Calculations on the (001) surface of ScVO3 [Pnma] (10.0 Å film) with PBEsol yield a surface energy of 1.6 J/m2.

With LDA, we obtain for an Ag9Cu(1 1 0) slab [P4/m] (film thickness 4.5 Å) (remark: doubtful: it includes the strain energy of another functional's geometry) a surface energy of 1.6 J/m2.

Calculations on a Cs2CuMnCl6(1 0 0) slab [I4/mmm] (film thickness 3.6 Å) with PBEsol+SOC (remark: doubtful: it includes the strain energy of another functional's geometry) yield a surface energy of 0.2 J/m2.

With MS-PBEl, we obtain for a CaYPt2(1 1 0) slab [P4/mmm] (film thickness 7.3 Å) (remark: doubtful: it includes the strain energy of another functional's geometry) a surface energy of 1.0 J/m2.

Calculations on the (0001) surface of Mg3BN3 [P63/m] (8.9 Å film) with PET-OMat-S (machine-learned potential) yield a surface energy of 0.6 J/m2.

With r2SCAN+rVV10, we obtain for a TiVSi4(0 0 1) slab [C2/m] (film thickness 7.1 Å) a surface energy of 1.6 J/m2.

Calculations on the (11-20) surface of MgHg2ZnTe4 [R3m] (6.8 Å film) with r2SCAN yield a surface energy of 0.2 J/m2.

Calculations on a K2NaCrF6(1 1 0) slab [Fm-3m] (film thickness 5.8 Å) with LDA (remark: doubtful: it includes the strain energy of another functional's geometry) yield a surface energy of 0.6 J/m2.